Calculated properties

According to LDA, SrAl4O7 [C2/c] (remark: doubtful: it includes the strain energy of another functional's geometry) has a ΔEf of -3.4 eV atom⁻¹. According to HSE06, Y2Ni6B(111) [Fm-3m] (8.9-Å-thick slab) has a near-Fermi-level density of states (DOS, window half-width ≈ 0.2 eV) of 0.421 states/eV per atom. At the r2SCAN level, an Ag-on-Mo substitution (AgMo) in Chevrel-phase Mo3Te4 (on 1 of 12 sublattice sites) shows an energy of substitution of 1.6 eV. According to PBEsol, Ge2Bi2Se5(010) [Cm] (8.6-Å-thick slab) has a calculated direct band gap of 0.176 eV. At the HISS level, Ta3Cu2Al3 [P3m1] shows a near-Fermi-level density of states (DOS, window half-width ≈ 0.2 eV) of 0.287 states/eV per atom. According to r2SCAN, Ta2Ru5Co [P4/mmm] has a unit-cell edge length a of 3.848 angstrom, a cell parameter along the c axis of 7.636 angstrom, a D_calc of 13.60 g/cm^3, an average distance from each atom to its closest neighbor of 2.687 angstrom and an average bond length from Ta to its 12 closest atoms of 2.714 angstrom. According to HSE06, TiPdSi(010) [Pnma] (7.5-Å-thick slab) has a work function of 4.4 eV. At the PBEsol level, Cl substituting for Se in a sheet of Mg2SeI2 (1 in 9) (remark: doubtful) shows a net magnetic moment of the simulation cell (spin only) of 0.491 μB and a largest atomic spin magnetic moment of 0.015 μB. According to PBEsol, MnRh5In4(110) [P4/mmm] (8.9-Å-thick slab) has a surface energy γ of 1.5 J m-2. At the HSEsol level, TiSi(100) [Cmmm] (12.6-Å-thick slab) shows a work function of 3.9 eV. According to LDA, Ag3CuIn [Pnma] (remark: doubtful: it includes the strain energy of another functional's geometry) has a ΔEf of 0.0 eV atom⁻¹. According to GAM, Ge substituting for C in BeCN2 [I-4m2] (1 in 9) has an energy of substitution of 3.9 eV. According to r2SCAN, V3Se4(0001) [P63/m] (8.3-Å-thick slab) has a valence band maximum below the vacuum level of 4.8 eV. According to PET-MAD-S 1.6 (machine-learned potential), Pb substituting for Sn (6-fold site) in SrRuSn3 [I4mm] (1 in 15) has an energy of substitution of 0.4 eV. At the PET-OMat-S (machine-learned potential) level, a neutral missing Fe atom (VFe) (next to 4 Fe and 4 Si) in Fe3Si [P4/mmm] (Fe-rich case, periodic cell with 32 atoms) shows an energy of formation of 1.2 eV. At the r2SCAN level, Sc4RhPd2Ga(10-10) [R-3m] (6.7-Å-thick slab) shows a surface energy γ of 1.6 J m-2. According to HSE06, the (110) surface of ZnHfN2 [I-42d] (8.3 Å film) has a calculated electronic band gap of 2.1 eV. At the r2SCAN level, a neutral Te vacancy in Ti3Te [Pm-3n] (32-atom cell) shows a near-Fermi-level density of states (DOS, window half-width ≈ 0.4 eV) of 1.308 states/eV per atom. According to rVV10, a 2D slab of SnPt2O6 [C2/m] (1-layer-thick film) has an E_vac − E_CBM of 5.6 eV. According to PBEsol, CsInBr3 [Fm-3m] has a ΔEf of -1.4 eV atom⁻¹. At the SOGGA level, AgAl7(11-20) [R-3m] (7.2-Å-thick slab) shows a near-Fermi-level density of states (DOS, window half-width ≈ 0.2 eV) of 0.390 states/eV per atom. At the r2SCAN level, a neutral missing Ga atom (VGa) (site 4 of 4) in Ga2AlAs2Sb [Pm] (24 atoms per supercell) shows an avg. 1NN radial relaxation around the defect (+ outward, − inward) of -0.195 angstrom and a largest host-atom relaxation distance of 0.364 angstrom. According to r2SCAN, a neutral U-on-Zn antisite in UNi4Zn [F-43m] (24-atom cell) has a near-Fermi-level density of states (DOS, window half-width ≈ 0.4 eV) of 0.971 states/eV per atom, a spin polarization near the Fermi level of 19.24 %, a net magnetic moment of the simulation cell (spin only) of 9.96 μB and a largest atomic spin magnetic moment of 1.552 μB. According to r2SCAN, Co3PdNi2(101) [P4/mmm] (4.9-Å-thick slab) has a near-Fermi-level density of states (DOS, window half-width ≈ 0.2 eV) of 0.811 states/eV per atom, a spin polarization near the Fermi level of -64.91 % and a largest atomic spin magnetic moment of 2.050 μB. At the LDA level, HfNb2VN4 [P3m1] shows a near-Fermi-level density of states (DOS, window half-width ≈ 0.4 eV) of 0.330 states/eV per atom. At the LDA level, Co2PtSi2(100) [P4/mbm] (9.9-Å-thick slab) shows a magnetic moment per atom of 0.1 Bohr magnetons per atom. At the WC level, Cs2HOCl [P21/m] shows a wavenumber of the lowest-lying optical phonon at the Brillouin zone centre (negative if imaginary) of 25.55 cm^-1. At the r2SCAN level, Na2PdH6 [Fm-3m] shows an average electron effective mass of 0.43 m_0. According to SCAN0, a neutral In vacancy (site 1 of 2) in In2AlP3 [P21] (24-atom cell) (remark: doubtful: the moment doesn't fit the electron count, so bands are partly filled on this k-mesh) has a calculated largest energy gap near the Fermi level of 1.367 eV, a calculated electronic gap between occupied and empty levels of 0.000 eV, a net magnetic moment of the simulation cell (spin only) of 1.5 μB and a largest atomic spin magnetic moment of 0.340 μB. At the BEEF-vdW level, Ni substituting for Ag in φ-AgIn2 [I4/mcm] (1 in 8) shows an energy of substitution of 0.0 eV. At the PBEsol level, Hf3Cu5 [P4/mmm] shows a cell volume per atom of 15 A^3/atom. According to HSE06, a Sr-on-La substitution (SrLa) (11-fold site) in La5Ni5Cu2 [C2/m] (on 1 of 15 sublattice sites) has a near-Fermi-level density of states (DOS, window half-width ≈ 0.4 eV) of 0.511 states/eV per atom.